compound & space group & case & functional & remark & result \\
\hline
gas-phase dissociative ionization e⁻ + Te(tBu)F → Te(tBu) + F⁺ + 2 e⁻ & - & - & B2GP-PLYP-D3(BJ)//ωB97X-D3(BJ) & not checked against measurements & thermochemical threshold E$_{th}$(0 K) 20.93 eV \\
β-Si3N4(0001) with 6.0 NH2 and 6.0 NH per nm² & - & band of the Si-N stretch of NH2 bonded to Si (mixed with the motion of the slab's own bonds; one mode per cell) at the reacting site before the step Mo(CO)6 → Mo(CO)5* + CO, 1.5 nm² cell & rev-vdW-DF2 & such values missed their lab check in r2SCAN+rVV10 & ω$_{harm}$ 813 1/cm \\
the gas-phase ion-pair formation e⁻ + MoF2(NH2) → MoF2⁺ + NH2⁻ + e⁻ & - & - & B2GP-PLYP-D3(BJ)//ωB97X-D3(BJ) & not checked against measurements & thermochemical threshold E$_{th}$(0 K) 11.88 eV \\
CH$_3$NC(CH$_3$)(O)NCH$_3$ on Ru(10$\bar{1}$5) & - & - & r2SCAN+rVV10//rev-vdW-DF2 & the same calculation in rev-vdW-DF2 missed its lab check & energy of formation from CH$_4$(g), NH$_3$(g), H$_2$O(g) and H$_2$(g) 2.72 eV \\
RuAl(110) (clean surface) & - & Cl atom (bonded to Al and 2 Ru of the surface; one of 2 alike) of reacted WCl5 (split into Cl3W (on Al and Ru) and 2 × Cl (on Al and Ru)), adsorbed at an areal density of 1.00/nm² & PBEsol ΔSCF on r2SCAN+rVV10 geometries & not checked against measurements; other products may be lower & Cl 2p3/2 BE shift (after adding the work function of the surface without adsorbates, reference: Cl attached to H in HCl vapor) -3.60 eV \\
free-standing h-BN monolayer with one CO$_2$ molecule on it and a four-atom pore (one N and its three neighbours removed) whose 6 edge atoms are replaced by O & - & - & transition-state theory on r2SCAN+rVV10 & not checked against measurements; rough, by a factor of ten or more; no tunnelling & log10(k/s⁻¹) for crossing the permeation barrier, per pore, from the gas at 1 bar and 25 °C -1.1; log10(prefactor/s⁻¹) for single-pore barrier crossing from the gas (p = 1 bar, T = 25 °C) 4.3; log10(k/s⁻¹) for crossing the permeation barrier, per pore, from the gas at 1 bar and 400 °C 2.5; log10(prefactor/s⁻¹) for single-pore barrier crossing from the gas (p = 1 bar, T = 400 °C) 4.9 \\
adatom of Se on the Se face on free-standing monolayer WSSe (Janus 2H) & - & - & HSE & such values missed their lab check & acceptor ionization energy (0/1-) 2.31 eV; (0/1-) acceptor level below the conduction band -0.07 eV; (0/-1) charge transition level relative to the vacuum level -3.51 eV \\
Al_Ga accompanied by added H near the interface of an a-SiO$_2$ layer on a-InGaZnO$_4$ (model #2) & - & 4.1 Å into the a-InGaZnO$_4$ from interface 1 & HSE & one site in one model; shallow levels aren't counted & Fermi-level-independent charge state in the band gap of amorphous InGaZnO$_4$ 1 e \\
cubic indium oxide & - & Ni interstitial defect & DD-RSH-CAM & a lower state may be missing; less sure for a partly filled d or f shell; a charge may not be stable; the carriers may be the host's own; the host's gap may be too wide; this method missed its lab check & (3+/2+) triple donor level above the valence band 0.06 eV; (3+/2+) triple donor level below the conduction band 3.62 eV \\
orthorhombic La$_3$Pd$_4$Ge$_4$ & Immm & r2SCAN-relaxed structure, a < b < c & PBEsol + Boltzmann transport with a constant mean free path & the same calculation in r2SCAN missed its lab check; so anisotropic that a polycrystal's value can lie far from the mean & ordinary low-field Hall coefficient R$_H$ for B ∥ a at 295 K (negative for electrons) 3.77 ×10⁻¹⁰ m³/C; low-field ordinary Hall constant at 295 K for a field applied along the b direction (positive if hole-like) 1.86 ×10⁻¹⁰ m³/C; ordinary part of the weak-field Hall coefficient at 295 K for H//c (R$_H$ < 0 if electron-like) -0.587 ×10⁻¹⁰ m³/C; directional mean of the ordinary Hall coefficient for ω$_{cτ}$ ≪ 1 at 295 K (R$_H$ < 0 for electrons) 1.68 ×10⁻¹⁰ m³/C \\
unsupported 6-cation-layer (100) slab cleaved from ferroelectric o-ZrO$_2$ (Pca21) & - & polar c direction, ε$_∥$ = -1.5% (biaxial), both faces bare & r2SCAN+rVV10 & not checked against measurements & mean effective coordination number CN_eff for cation plane 1 from the top surface and its counterpart from the bottom surface 4.8; mean effective coordination number CN_eff for cation plane 2 from the top surface and its counterpart from the bottom surface 6.1; mean effective coordination number CN_eff for cation plane 3 from the top surface and its counterpart from the bottom surface 6.5 \\
cluster of 5 In atoms on the 2×1-reconstructed Si(100) surface with one H adsorbed on each dimer atom & - & best structure from the search, no reaction with the substrate & r2SCAN+rVV10 & this method missed its lab check; a larger cell may hold a lower, longer shape; rests on an intact structure that is metastable against reacting with the surface & per-atom dissociation energy of the supported cluster into isolated adatoms 0.54 eV; dissociation energy for loss of one atom as an isolated adatom 0.69 eV; per-atom atomisation energy of the adsorbed cluster into gas-phase atoms, leaving the clean slab 1.63 eV; splitting energy into 3-atom + 2-atom adsorbed clusters 0.89 eV \\
Cl_i defect in amorphous In-Ga-Zn oxide, cation ratio In:Ga:Zn = 2:1:2 & - & charge -1, as a chloride ion, with Cl bonded to Zn at 2.57 Å, In at 2.58 Å & r²SCAN & a learned potential made the glass & highest harmonic vibrational frequency of the defect atoms (host fixed) 232 1/cm; QTAIM charge of that Cl atom -0.70 e \\
H$_2$ adsorbed on non-crystalline SiO$_2$ after drying, with strained, exposed Si atoms and 1.4 free OH per square nanometre & - & molecular adsorbate, areal density 0.69 nm⁻² & r2SCAN+rVV10 & one small patch, and a learned potential made the glass; the surface is metastable, as it has a lower form & total Bader charge summed over the adsorbate atoms, net of nuclear charge 0.01 e; vacuum energy level shift on adsorption 0.00 eV \\
face-centered cubic aluminum & - & B$_{\mathrm{i}}$ diffusion, path: the lowest for long-range travel & RPBE & the same calculation in PBEsol missed its lab check & activation volume for migration (positive when the barrier increases with pressure) 4.8 Å³; minimum ∂E$_m$/∂ε$_{biax}$ over orientations, (111) plane, tensile strain positive -86 meV/%; strain derivative of the migration barrier for biaxial strain in the (111) plane (tensile positive), maximum over orientations 37 meV/%; min. dE_m/dε over orientations (uniaxial stress ∥ [100], tensile ε > 0) -42 meV/%; largest (most positive) strain coefficient of the migration energy among orientations, under uniaxial tension along [100] 64 meV/% \\
amorphous In-Ga-Zn-O (In:Ga:Zn = 1:2:1) & - & O atom (neighbours Ga at 1.83 Å (which has 5 O), Ga at 1.88 Å (4 O), In at 2.14 Å (6 O); 2.69 Å from the defect) at interstitial H (charge -1; as H on metal; nearest metals Zn at 1.7 Å, Ga at 1.9 Å, Zn at 2.6 Å, Ga at 2.9 Å and In at 3.0 Å) & r²SCAN & not checked against measurements; a learned potential made the glass; usually not the lowest form at this charge; includes a lasting rearrangement of the glass; without the cell's charged background, about 0.2 eV higher per unit of positive charge; with the core hole its sign may differ & initial-state O 1s core-level shift (CLS) from the mean O binding energy in the defect-free film -0.91 eV; O 1s binding energy shift without final-state effects, relative to the same atom in the absence of the defect -1.03 eV \\
sinoite (disilicon dinitride oxide) & - & substitutional Li impurity at the Si site & HSE & a further charge may be stable & most positive thermodynamically stable charge state 3 e; lowest stable charge state -3 e \\
underdense amorphous InGaZnO$_4$ of density 4.75 g/cm³ & - & O atom (neighbours Ga at 1.83 Å (which has 4 O), Ga at 1.84 Å (4 O), Zn at 2.03 Å (4 O)), defect-free, melt-quenched sample 2 & r2SCAN ΔSCF & not checked against measurements; a learned potential made the glass & core-electron binding energy shift ΔCEBE of O 1s from the O mean in the defect-free film 0.62 eV \\
self-trapped-hole peroxide state (q = +2) in a-In-Ga-Zn-O with In:Ga:Zn = 4:2:3 & - & in the few-Å vicinity of a VBM O atom, initially threefold coordinated (Ga 1.83 Å, Zn 1.89 Å, Zn 1.92 Å) & r²SCAN & a learned potential made the glass; not checked against measurements, and a related check on crystals missed; a single hole may be bound too weakly; one site in one model; the holes would rather be in the valence band & defect correlation energy U_eff 0.20 eV \\
asymmetric 85° grain boundary (3 2 -5)/(-2 1 -13) in D023 Al3Zr & - & - & r²SCAN & - & r$_{max}$ of the interstitial voids (to the nearest nucleus) 2.28 Å \\
[Fe(C$_6$H$_5$O$_2$)(H$_2$O)$_4$]²⁺(aq) & - & octahedral, sextet, ligand bound by 1 phenolic O and 1 phenolic OH, protonated at coordinated phenolic O; ligand, in any protonation state: catecholate & B3LYP-D4/C-PCM with no outer waters & a ligand is largely a radical, so the oxidation state is only formal & O-H bond distance (most positive H) 0.974 Å; ZPE 515.3 kJ/mol; CN(Fe) 6 \\
polar orthorhombic (Pca21) Hf0.5Zr0.5O2 with Sb on 18.8% of the cation sites and compensating vacancies on 4.69% of the O sites & - & stress-free, one quasi-random Hf13Zr13Sb6O61 cell, lowest unconstrained path found for polarization reversal in 32 formula units & HSE06 on r2SCAN+rVV10 geometries & not checked against measurements & activation barrier for ferroelectric switching 87.7 meV per formula unit \\
reaction GeOF$_2$(g) + e⁻ → GeOF⁺(g) + F(g) + 2e⁻ & - & - & B2GP-PLYP-D3(BJ)//ωB97X-D3(BJ) & not checked against measurements & thermochemical threshold E$_{th}$(0 K) 14.71 eV \\
amorphous In-Ga-Zn-O (In:Ga:Zn = 3:1:2) & - & O atom (bonded to 3 In; 3.95 Å from the defect) at an O vacancy holding two H (charge 0; as two H on metals; the missing O was bonded to 4 In; nearest metals In at 1.9 Å, In at 2.2 Å, In at 2.4 Å, In at 2.4 Å and Ga at 3.4 Å) & HSE06 on r2SCAN geometries & such values missed their lab check; a learned potential made the glass & nuclear quadrupole coupling constant C_Q of ¹⁷O 5.65 MHz \\